Simulation summary

[hybrid DFT (HSE06)] AuGaTe2 (I-42d): calculated min. direct gap = 0.28 eV
[DFT (r2SCAN)] Pd2TeSe3 (P1): net magnetization = 0.0 Bohr magnetons per atom
[DFT (r2SCAN)] Li2CaBeF6 (Cmc21): D_calc = 2.79 g cm⁻³, energy above the lowest-energy combination of other phases = 52 meV per atom, cohesive energy per atom = 4.98 eV/atom
[DFT (r2SCAN)] Lu10MgMn12C18 (I-43m): D_calc = 8.81 g cm⁻³, energy above the lowest-energy combination of other phases = -10 meV per atom, cohesive energy per atom = 5.75 eV/atom, Fermi-level density of states = 0.10 per eV per atom
[DFT (PBE)] antifluorite Na2Se: calculated min. direct gap = 2.01 eV
[DFT (PBE)] Rb2PtSe2 (Immm): calculated band-gap energy = 0.9 eV
[r²SCAN+U] Li5Co2MnO8 (C2/m): average volume per atom = 8 A^3/atom
[r²SCAN+U] Ruddlesden–Popper Sr3V2O7 (I4/mmm): D_calc = 5.24 g cm⁻³, energy above the lowest-energy combination of other phases = 4 meV per atom
[DFT (r2SCAN)] TlPoF5 (P1): E_form = -2.2 eV/atom
[r²SCAN, of the electrons alone, at long wavelengths] Ba2BC2N2(CN) (Cm): index of refraction = 2.291, birefringence Δn = 0.849
[DFT (r2SCAN)] Li4MgSn2S7 (Cc): E_form = -1.1 eV/atom
[r²SCAN+rVV10] Fr2CdSnPo4 (C2/c): net magnetization = 0.0 Bohr magnetons per atom